Calculated properties

Ru(0001) with its terrace covered by 1.0 O per nm², etch step *RuO2 + *O → RuO3(g) (the Ru is an adatom, and takes O from the terrace), cell area 1.01 nm²
functional: rev-vdW-DF2//r2SCAN+rVV10
remark: not checked against measurements; its electronic state is in doubt
reaction energy (to the separated products): 5.48 eV
reaction energy (to the adsorbed products, before desorption): 1.11 eV
reaction energy (to the adsorbed product in its lowest form found): 0.64 eV

Bi2Nb3S6 (space group P63/mcm), r2SCAN structure
functional: LAK + Boltzmann transport with a constant mean free path
remark: the same calculation in r2SCAN missed its lab check
ordinary weak-field Hall coefficient at 295 K (negative if electron-like) (field along a): 8.83 ×10⁻¹⁰ m³/C
ordinary weak-field Hall coefficient at 295 K (negative if electron-like) (field along c): 23.9 ×10⁻¹⁰ m³/C
ordinary weak-field Hall coefficient at 295 K (negative if electron-like) (averaged over directions): 13.8 ×10⁻¹⁰ m³/C